Within RPBE, a chromium atom occupying a silicon lattice site in cubic cobalt disilicide (CoSi₂) (Fm3̄m, No. 225) (remark: not checked against measurements) is found to have a ΔE_f relative to the most stable Cr site (Co-rich limit set by E_f = 0 for a native defect) of 0.77 eV, a ΔE_f relative to the most stable Cr site (Si-rich limit set by E_f = 0 for a native defect) of 1.23 eV and a formation energy relative to the most stable Cr site, at the midpoint of the chemical potential range of 1.00 eV.